{"formula": "β-Si3N4(0001) with 6.0 NH2 and 6.0 NH per nm²", "case": "N atom (in C6H19HfN4; bonded to 2 H and N; accepting an H bond from N) of the adsorbed product of the step N-Hf(NEtMe)3* + N2H4 → N-Hf(NEtMe)2(NHNH2)* + HNEtMe (earlier: Hf(NEtMe)4 binds at N-H and loses NEtMe as HNEtMe), coverage 0.67 per nm²", "xc": "PBEsol ΔSCF on r2SCAN+rVV10 geometries", "remark": "its lab check passed, but had no case like this; the product may have lower forms", "N 1s XPS binding energy referred to the vacuum level of the surface before adsorption and calibrated to a single measured peak [eV]": 403.86, "N 1s binding energy shift relative to the substrate peak [eV]": 3.30}
{"formula": "Si(100)-(2×1), with one Cl on each dimer atom", "case": "N atom (in C4H12N2Sn; bonded to 2 C and Sn; N-C 1.45 Å, N-Sn 2.02 Å) of reacted Sn(NMe2)4 (split into C4H12Cl2N2Sn (with Cl2 from the slab, with no bond to the surface) and 2 × C2H6N (on Si)), coverage 0.85 per nm²", "xc": "r2SCAN ΔSCF on r2SCAN+rVV10 geometries", "remark": "its lab check passed, but had no case like this; other products may be lower", "N 1s XPS binding energy referred to the vacuum level of the surface before adsorption and calibrated to a single measured peak [eV]": 403.35}
{"formula": "hydroxylated m-HfO₂(-111) with terminal and bridging OH coverages of 2.3 and 2.3 nm⁻²", "case": "N atom (bonded to 2 C and Hf, and to Hf of the surface; one of 2 alike) of intact adsorbed Hf(NMe2)4, coverage 0.76 per nm²", "xc": "HSE06 ΔSCF on r2SCAN+rVV10 geometries", "remark": "its lab check passed, but had no case like this; at best metastable, as a reacted form is lower", "N 1s XPS binding energy referred to the vacuum level of the surface before adsorption and calibrated to a single measured peak [eV]": 402.84}
{"formula": "clean (110) surface of tungsten", "case": "N atom (in C8H23HfN4; bonded to 2 C and Hf) of reacted Hf(NMe2)4 (split into C8H23HfN4 (on W) and H (on W)), coverage 0.88 per nm²", "xc": "r2SCAN ΔSCF on r2SCAN+rVV10 geometries", "remark": "its lab check passed, but had no case like this; other products may be lower; the hole is probably overscreened in this small cell; a charge-transfer final state, so the main line may lie higher", "N 1s BE (vs. EF, one-point calibration to experiment) [eV]": 398.18}
{"formula": "clean (111) surface of copper", "case": "N atom (in N2; bonded to N) of reacted N2O (split into N2 (on Cu) and O (on Cu)), coverage 1.14 per nm²", "xc": "PBEsol ΔSCF on r2SCAN+rVV10 geometries", "remark": "other products may be lower", "N 1s BE (vs. EF, one-point calibration to experiment) [eV]": 399.72}
{"formula": "Ru(0001), with a full layer of H in fcc hollows", "case": "N atom (in C6H16N, which has no bond to the surface; bonded to H and 3 C) of reacted NEt3 (turned into C6H16N (with H from the slab, with no bond to the surface)), coverage 0.99 per nm²", "xc": "r2SCAN ΔSCF on r2SCAN+rVV10 geometries", "remark": "its lab check passed, but had no case like this; other products may be lower; the hole is probably overscreened in this small cell; a charge-transfer final state, so the main line may lie higher", "N 1s BE (vs. EF, one-point calibration to experiment) [eV]": 402.77}
{"formula": "a-SiO₂ with OH coverage of 4.1 nm⁻²", "case": "N atom (in C4H12NSi; bonded to 2 C and Si; accepting an H bond from O) of the adsorbed product of the step O-H* + SiMe2(NMe2)2 → O-SiMe2(NMe2)* + HNMe2, coverage 0.69 per nm²", "xc": "HSE06 ΔSCF on r2SCAN+rVV10 geometries", "remark": "its lab check passed, but had no case like this; one small patch, and a learned potential made the glass; the surface is metastable, as it has a lower form; the product may have lower forms", "N 1s XPS binding energy referred to the vacuum level of the surface before adsorption and calibrated to a single measured peak [eV]": 404.66}
{"formula": "GaN(10-10) surface with every topmost Ga capped by one NH₂ and every topmost N by one H", "case": "surface N atom (bonded to 2 H and Ga; accepting 2 H bonds from N, donating an H bond to N; level with the surface's top heavy atom; one of 6 alike)", "xc": "HSE06 ΔSCF on r2SCAN+rVV10 geometries", "remark": "its lab check passed, but had no case like this", "N 1s binding energy (referenced to the vacuum level, calibrated to one measured line) [eV]": 402.01, "N 1s binding energy shift relative to the substrate peak [eV]": 0.83}
{"formula": "AlN(0001) with NH₃ adsorbed on a quarter of the first-layer Al atoms and NH₂ on all the others", "case": "surface N atom (bonded to 3 H and Al; donating 2 H bonds to F, donating 2 H bonds to N; level with the adsorbate-free surface's top heavy atom) beside reacted hexafluorobutadiene (split into C4HF5 (with H from the slab, on N) and F (with no bond to the surface)), coverage 1.00 per nm²", "xc": "r2SCAN ΔSCF on r2SCAN+rVV10 geometries", "remark": "its lab check passed, but had no case like this; the slab has an unscreened polarization field; the slab's own field lowers the top's lines by roughly 0.55 eV against the substrate's; other products may be lower", "N 1s XPS binding energy referred to the vacuum level of the surface before adsorption and calibrated to a single measured peak [eV]": 402.50, "N 1s binding energy shift relative to the substrate peak [eV]": 1.80, "N 1s initial-state shift vs. the substrate line [eV]": 0.62}
{"formula": "clean TiN(100) surface", "case": "surface N atom (bonded to 5 Ti, and to Hf of the adsorbate; 0.1 Å above the adsorbate-free surface's top heavy atom) beside intact adsorbed Hf(NMe2)4, coverage 0.86 per nm²", "xc": "r2SCAN ΔSCF on r2SCAN+rVV10 geometries", "remark": "its lab check passed, but had no case like this", "N 1s BE (vs. EF, one-point calibration to experiment) [eV]": 397.21, "N 1s binding energy shift relative to the substrate peak [eV]": 0.00, "N 1s initial-state shift vs. the substrate line [eV]": 0.03, "relaxation contribution to the N 1s chemical shift with respect to the substrate peak [eV]": -0.03}
{"formula": "clean NiAl(110) surface", "case": "N atom (bonded to 2 N, and to Ni of the surface) of intact adsorbed benzotriazole, coverage 1.08 per nm²", "xc": "r2SCAN ΔSCF on r2SCAN+rVV10 geometries", "remark": "its lab check passed, but had no case like this", "N 1s BE (vs. EF, one-point calibration to experiment) [eV]": 400.23}
{"formula": "bare RuAl(110)", "case": "N atom (bonded to N, and to Ru of the surface) of intact adsorbed N2O, coverage 1.00 per nm²", "xc": "RPBE ΔSCF on r2SCAN+rVV10 geometries", "remark": "its lab check passed, but had no case like this; at best metastable, as a reacted form is lower", "N 1s BE (vs. EF, one-point calibration to experiment) [eV]": 397.63}